Computed values

At the BEEF-vdW on rev-vdW-DF2 geometries level, an ordered monolayer of the thiol C18H38S (R-SH → RS* + H*, R = octadecyl, H* on a surface anion) on unmodified WO3(001) in the monoclinic phase (remark: not checked against measurements; a small difference, which magnifies errors; at one density or more, protons moved, so the layer isn't quite the equation's product) shows a reaction energy per added molecule (on going from 1.84 to 3.69 per nm², negative if favourable) of -1.8 eV.
According to r2SCAN ΔSCF on r2SCAN+rVV10 geometries, a C atom (in C8H21HfN2O; bonded to 3 H and C; one of 4 alike) of the adsorbed product of the step O-Hf(NEt2)3* + H2O → O-Hf(NEt2)2(OH)* + HNEt2 (earlier: Hf(NEt2)4 binds at O-H and loses NEt2 as HNEt2) on hydroxylated m-HfO2(-111) slab with 2.3 singly coordinated and 2.3 bridge-bonded OH groups per nm² of surface (coverage = 0.76/nm2) (remark: not checked against measurements; the product may have lower forms) has a core-level C 1s binding-energy shift (relative to C bonded to 3 H and C in gaseous Hf(NEt2)4) of -0.28 eV, an initial-state part of the C 1s shift (relative to C bonded to 3 H and C in gaseous Hf(NEt2)4) of 0.58 eV and a final-state (screening) part of the C 1s shift (relative to C bonded to 3 H and C in gaseous Hf(NEt2)4) of -0.86 eV.
According to r²SCAN, an O atom (bonded to 1 In, 1 Ga and 2 Zn at 1.83 to 2.34 Å) in amorphous In-Ga-Zn oxide (In:Ga:Zn = 5:1:6) (defect-free, quenched sample 2) (remark: such values missed their lab check; a learned potential made the glass) has a quadrupole coupling C_Q of ¹⁷O of -1.85 MHz and a field-gradient asymmetry η of 0.32.
According to r2SCAN+rVV10, the reaction Si-N + H2O → Si-OH + H-N of one molecule with one Si-N bond in amorphous SiOCN (hydrogen content 11 at.%, cell composition Si40O40N18C10H14) (at one 1.73 Å bond picked as typical, with the attacked Si bonded to 2 O, 1 N and 1 C, and the leaving N to 3 Si at angles of 116° and 118° to the bond, before the molecule comes) (remark: the glass is a bond-switching model) has a Bader charge of the attacked Si of 3.09 e and a Bader charge of the leaving N of -2.32 e.